First-principles data

- Nb3CoB7 [Cmcm]: r²SCAN mean ε2 over 800–2500 nm (interband only, no Drude term) 51